Computed values

| crystal | symmetry | system | theory | remark | result | experiment |
|---|---|---|---|---|---|---|
| LaSe12Ti14 | Cm, No. 8 | - | SCAN | - | density of states within about 0.4 eV of the Fermi level 0.746 states/eV per atom | - |
| N2ScZr | R-3m, No. 166 | - | PBEsol | - | lowest optical phonon at the zone centre (negative if imaginary) 204.7 cm⁻¹ | - |
| AlCuSe2 | R3m, No. 160 | (11-20) slab, d_slab = 9.9 Å | r2SCAN | - | theoretical smallest direct gap 0.871 eV | bulk AlCuSe2 (I-42d): band gap 2.67 eV (direct) |
| Ti4CuAl5 | P3m1 | Zn substituting for Al (site 4 of 5), 1 in 20 | r2SCAN | - | lattice constant a 2.872 Å; lattice constant c 22.30 Å; mean distance from the doped site to its 12 nearest neighbours 2.791 Å; change in volume per atom -0.126 % | - |
| Cs2PdH4 | P42/mnm | - | r2SCAN | - | bulk modulus 13 GPa | - |
| Fe4IrAl5 | P4/mmm | - | PBEsol | - | density of states within about 0.2 eV of the Fermi level 0.890 states/eV per atom; spin polarisation near the Fermi level -68.54 %; shear modulus (Hill average) 117.2 GPa; Young's modulus (Hill average) 294.4 GPa; elastic constant C11 312.7 GPa; elastic constant C12 140.6 GPa | - |
| AgInTe2 | I-42d | Mo substituting for Ag, 25% Mo | PBEsol | doubtful | net spin moment of the cell 0.210 μB; largest spin moment on one atom 0.126 μB | - |
| Cu2FePt9 | P4/mmm, No. 123 | V_Pt⁰ center (site 1 of 4), 48-atom host supercell, chemical potentials taken from the elemental phases | PET-OMat-S (machine-learned potential) | not the ground state | defect formation energy 1.2 eV | - |